Computed values

| formula | space group | case | method | result |
|---|---|---|---|---|
| delta-MoN | P63mc | W substituting for Mo (site 2 of 2), 1 in 16 | r2SCAN+rVV10 | substitution energy E_sub 0.44 eV |
| intermetallic RuPtAuCu (110) surface | Pmm2 | 6.7 Å thick | GGA-PBE | average nearest-neighbor distance 2.639 Å; slab thickness between the outermost nuclei 4.777 Å; closest atom–atom distance 2.583 Å |